DFT results

[DFT (PBEsol)] La4Ir in Pbcm, (001) surface: electron work function = 2.77 eV
[r2SCAN meta-GGA] TiRh4Be3 in P4/mmm, (112) surface: electron work function = 4.67 eV
[r2SCAN meta-GGA] Ti4CO5 in C2/m, no. 12, (0 0 1) facet: electron work function = 4.89 eV
[r2SCAN meta-GGA] TlTh2 in I4/mcm, no. 140, (1 0 1) facet: electron work function = 3.25 eV
[r2SCAN+rVV10] aluminium in Fm-3m, no. 225, (1 1 1) facet: electron work function = 4.13 eV [experiment: work function 4.24 eV ((111) face, clean surface)]
[r2SCAN meta-GGA] Sc2C in R-3m, (10-14) surface: electron work function = 3.11 eV
[r2SCAN meta-GGA] Ti2ZnN in Cmcm, (150) surface: electron work function = 3.72 eV
[r2SCAN meta-GGA] Th5AsS4 in Immm, (105) surface: electron work function = 2.34 eV
[r2SCAN meta-GGA] AgSn2P in R-3m, (10-17) surface: electron work function = 4.15 eV
[r2SCAN meta-GGA] Pt5Ba in P6/mmm, no. 191, (11-21) facet: electron work function = 4.21 eV
[r2SCAN+rVV10] half-Heusler CoNbSb, (1 1 0) facet: electron work function = 4.38 eV
[r2SCAN meta-GGA] Ta2Zr2C3 in C2/m, no. 12, (2 0 1) facet: electron work function = 3.70 eV